First-principles data

reactant complex of the gas-phase protolysis Cu(P(CH3)3)(acac) + HCOOH → Cu(P(CH3)3)(HCOO) + Hacac, singlet; Hacac: acetylacetone (enol), acac: acetylacetonate | r2SCAN-D4//ωB97X-D3(BJ) (remark: not checked against measurements) | enthalpy relative to the separated reactants at 298 K -64.4 kJ mol⁻¹
pristine Si0.5Ge0.5(100) with buckled dimers in a p(2×2) arrangement, surface Si atom (bonded to Si and 2 Ge, and to C of the adsorbate; 0.5 Å below the adsorbate-free surface's top heavy atom) beside intact adsorbed RuCp2, surface coverage 0.82 nm⁻² | HSE06 ΔSCF on r2SCAN+rVV10 geometries (remark: its lab check passed, but had no case like this; one random arrangement of the alloy; partly dissociated, with a bond stretched by over 18%) | binding energy E_b of the silicon 2p3/2 level with respect to the vacuum level of the surface without adsorbates (calibrated to one measured line) 104.19 eV | E_B(Si 2p3/2) − E_B(substrate Si 2p3/2) -0.03 eV
ligand stripping of Mo(N(CH3)2)2* to the mono-ligated Mo(N(CH3)2)* with N(CH3)2* left adsorbed on Si-terminated Mo5Si3(110) | r2SCAN+rVV10//rev-vdW-DF2 (remark: this method puts whole depositions too far uphill) | reaction energy with each species adsorbed separately -0.46 eV
an extra Al atom in amorphous Si4O5N2, charge 0, mean over cells | PBEsol on r2SCAN geometries (remark: not checked against measurements; a learned potential made the glass; charge or spin leaves the guest in some cells; a lower path may be missing) | overall barrier to travel 10 Å from the most stable position 2.75 eV
amorphous In-Zn oxide (In:Zn = 1:5), O atom (bonded to 4 Zn; 2.50 Å from the defect) at interstitial H (charge -1; as H on metal; nearest metals Zn at 1.7 Å, In at 1.9 Å, Zn at 2.7 Å, Zn at 2.8 Å and Zn at 3.0 Å) | LAK on r2SCAN geometries (remark: such values missed their lab check; a learned potential made the glass; usually not the lowest form at this charge; includes a lasting rearrangement of the glass) | ¹⁷O quadrupole coupling C_Q (eQV_zz/h) -1.75 MHz
aqueous oxidation of the Si-C bond in SiF3-CH2SiH3, a cluster model of SiC or SiCO, by the HO2⁻ anion, 3 additional explicit water molecules, 1 M etchant, stepwise oxidation | ωB97M-V/SMD//B3LYP-D4 (remark: this method missed its lab check; no saddle was found, so a constrained structure stands in for it) | electronic energy of TS1 (Si–O bond formation) relative to the isolated reactants -21.4 kJ mol⁻¹
a-InGaZnO (In:Ga:Zn = 2:1:1), O atom (neighbours Ga at 1.84 Å (which has 5 O), Zn at 1.87 Å (4 O), Zn at 1.89 Å (4 O)), defect-free, melt-quenched sample 6, broadened by 1 eV, energy scale aligned to the experimental peak of ZnO | r2SCAN with a full core hole (remark: not checked against measurements; a learned potential made the glass) | O K-edge XANES peak height (absolute cross section, peak 1 of 3) 1.22 Mb | O K-edge absorption cross section at the 2nd of 3 peaks 0.87 Mb | O K-edge XANES intensity at the top of peak 3 of 3 (as a cross section) 0.53 Mb
gas-phase reaction Ru(acac)2(CO) + SiH3OH → RuH(OSiH3)(acac)2(CO), second reactant: a molecular model of a lone silanol, in its smallest model; surface modeled: silica; acac: acetylacetonate | PBE0-D3(BJ)//ωB97X-D3(BJ) (remark: not checked against measurements) | 298 K activation enthalpy for the singlet channel measured from the separated-reactant asymptote 116.7 kJ mol⁻¹
HI(ads) → H(ads) + I(ads) over Rh(111) at 3.0 nm⁻² PF3 precoverage, slab area 1.01 × 10⁻¹⁴ cm² per cell | rev-vdW-DF2 (remark: not checked against measurements) | reaction energy with each species adsorbed separately -1.86 eV
Si(111) surface with every top-layer atom capped by a single Cl, one impact of a neutral 50 eV Ar atom, normal incidence at 0 K, aimed 0.1 Å off the highest Si, the path missing an Cl 2.1 Å above the top by 0.10 Å and a top-level Si by 0.10 Å | r2SCAN molecular dynamics (remark: not checked against measurements; the slab is thin for this impact; one trajectory, not a mean) | number of the slab's original bonds that stay broken between surviving atoms after relaxing 5 | number of bonds formed anew between the slab's remaining atoms, relaxed structure 6
alpha-aluminum oxide (R-3c), mercury substituting for aluminum (HgAl), spin magnetic moments of 1 and 0 μB in charge states -2 and -3, respectively | hybrid DFT (HSE06) (remark: such values missed their lab check) | free-to-bound emission linewidth at 0 K (hole capture in charge state -3) 0.67 eV
theta-TaN(0001) terminated by Ta, ordered monolayer of the thiol C8H18S (R-SH → RS* + ½ H2, R = octyl), 5.38 molecules per square nanometre, with 2 in the computational cell | optB88-vdW on rev-vdW-DF2 geometries (remark: this kind of calculation missed its lab check; such changes were mostly too negative; noisy by about 0.05 eV) | Φ_coated − Φ_uncoated -2.41 eV
gas-phase dissociative electron attachment e⁻ + VCl3(OSiMe3) → VCl3 + OSiMe3⁻ | r2SCAN-D4//ωB97X-D3(BJ) (remark: not checked against measurements) | thermochemical threshold at 0 K 1.46 eV
gaseous SiMe2Ph, name: dimethyl(phenyl)silicon | G0W0@ωB97X-D3(BJ)//ωB97X-D3(BJ) (remark: not checked against measurements) | electron binding energy of occupied level 19, numbered downward from the highest with degenerate levels taken together 23.4 eV | electron binding energy of occupied level 20, numbered downward from the highest with degenerate levels taken together 26.2 eV
(101) face of alpha-cristobalite SiO2 with 2.4 O-bound trimethylsilyl groups and 2.4 OH groups per square nanometre, C atom (in a molecule with no bond to the surface; bonded to 2 H, N and C; one of 4 alike) of intact adsorbed Hf(NEtMe)4, surface coverage 0.61 nm⁻² | PBEsol ΔSCF on r2SCAN+rVV10 geometries (remark: its lab check passed, but had no case like this; one of several forms of this termination) | binding energy E_b of the carbon 1s level with respect to the vacuum level of the surface without adsorbates (calibrated to one measured line) 290.15 eV
beta-Si3N4 (P63/m), C on Si's site next to Ti on Si's site, net spin 0 μB at charge 0 and 1 μB at charge -1, in a metastable form at charge 0 | DFT (r2SCAN) (remark: this method missed its lab check) | (0/-) defect level above the top of the valence band 2.74 eV | (0/-) defect level below the bottom of the conduction band 2.25 eV